Calculations on CoPt₃Ni₁₂ intermetallic (No. 123) with DFT (PBEsol) yield a lattice parameter along the a axis of 3.572 Å, a c lattice constant of 14.23 Å, a mass per unit volume of 12.33 g cm⁻³ and a mean nearest-neighbour (NN) spacing of 2.492 Å.